PET-MAD-S 1.6 (machine-learned potential) gives ordered K0.5Na0.5F (space group #123) (remark: doubtful: the cell and its end members may not have kept one structure) a mixing enthalpy with respect to Fm-3m NaF and Fm-3m KF of 94.42 meV/atom.